Simulation summary

- K4Nb2O7 (C2/m): r²SCAN0 formation energy -2.49 eV/atom
- Gd5Pt2Sb (I4/mcm): DFT-r2SCAN formation energy -1.04 eV/atom
- AgZn2AlSe4 (I-42m): DD-r²SCANH with spin-orbit coupling Eg^dir − Eg (DD-r2SCANH) 0.00 eV
- cubic double perovskite NaBa2OsO6: DFT-r2SCAN formation energy -2.21 eV/atom
- cadmium orthogermanate (Pnma): DFT-HSE06 smallest HSE06 direct gap between the first and second conduction bands near the band edge (up to 5 eV) 1.69 eV
- SrLaMnSbO6 (P21): r²SCAN+U calculated Eg 2.37 eV
- Nb2MoO8 (P1), Mn_Nb defect: r²SCAN, against HSE06's band edges donor level below the CBM 2.59 eV, acceptor level position above Ev 1.52 eV, ionisation energy of the defect's deepest level with respect to the closer band edge 1.52 eV, defect PL peak position 0.86 eV, defect capture barrier Eb (classical) 0.20 eV
- CaMgS2 (R-3m): TDDFT on the F centre (PBE0, in an embedded cluster) average TD-DFT excitation energy of the F-center absorption band 2.80 eV, photon energy hν of the lowest F-centre band component (TDDFT) 2.78 eV, splitting of the F-center band components at the TD-DFT level 0.03 eV